Formula & Space group & Theory & Elastic-constant Debye temperature T$_{D}$ [K] \\
\hline
Mg$_{2}$ZnSTe$_{2}$ & Imm2 & DFT-PBEsol & 216.0 \\
La$_{3}$As$_{2}$Se & Immm & DFT-PBEsol & 279.9 \\
ordered Rb$_{0.5}$K$_{0.5}$ZnAs & P$\bar{3}$m1 & DFT-PBEsol & 264.4 \\
ordered Mg$_{0.25}$Cd$_{0.25}$Zn$_{0.5}$ & I$\bar{4}$m2 & DFT-PBEsol & 169.7 \\
Rb$_{2}$AgTlI$_{4}$ & P2/m & DFT-PBEsol & 104.1 \\
HfZrAg & I4mm & DFT-PBEsol & 267.5 \\
YSc$_{3}$In$_{2}$N$_{6}$ & P3m1 & DFT-PBEsol & 645.6 \\
LiLuSTe & P3m1 & HISS & 211.4 \\
thallium lead triiodide (TlPbI$_{3}$) & R$\bar{3}$ & DFT-r2SCAN & 67.37 \\
CaAl2Te4 & P4/nbm & DFT-PBEsol & 202.2 \\
Ag$_{2}$ZnSiS$_{2}$Se$_{2}$ & Fmm2 & MACE-MPA-0 (machine-learned potential) & 215.6 \\
ordered Sn$_{0.2}$Ge$_{0.1}$Si$_{0.7}$ & Imm2 & PET-OMAD-S (machine-learned potential) & 364.0 \\
MgLaAuP$_{2}$ & P3m1 & DFT-r2SCAN & 303.3 \\
InGaBAlAs$_{4}$ & Pm & PET-OMAD-S (machine-learned potential) & 320.2 \\
Ta$_{2}$TiGeSi$_{5}$ & C2 & DFT-PBEsol & 566.1 \\
LiBrF$_{4}$ & I$\bar{4}$ & DFT-PBEsol & 161.9 \\
K$_{3}$H$_{2}$F & I4/mmm & DFT-HSE06 & 320.1 \\
V2Ru & I4/mmm & DFT-PBEsol & 517.6 \\
NaIrSe2 & R-3m & DFT-PBEsol & 240.3 \\
KGeP & R3m & DFT (LDA) & 339.8 \\
K$_{2}$Na$_{4}$BiAs & Pmm2 & DFT-HSE06 & 179.2 \\
TiCrNiAl & F$\bar{4}$3m & DFT-PBEsol & 433.8 \\
Mg5Se2Te3 & R3m & DFT-PBEsol & 200.2 \\
BaSn$_{3}$Te$_{4}$ & Cmmm & DFT-PBEsol & 192.4 \\
Ta$_{2}$AuMg & P4/mmm & DFT-PBEsol & 223.3 \\
Ca2GeSiN4 & I-4 & DFT-PBEsol & 583.0 \\
NbCu & P4/mmm & DFT-r2SCAN & 340.0 \\
B19 VPt & - & DFT-PBEsol & 413.1 \\
KLuTe2 & R-3m & DFT-PBEsol & 187.3 \\
AuAlSiSe4 & I-4 & vdW-DF3-opt1 & 228.1 \\
Pb$_{2}$Ga$_{2}$O$_{5}$ & Ima2 & MACE-MPA-0+D3(BJ) (machine-learned potential) & 298.6 \\
GaBP$_{2}$ & P$\bar{4}$m2 & DFT-PBEsol & 618.9 \\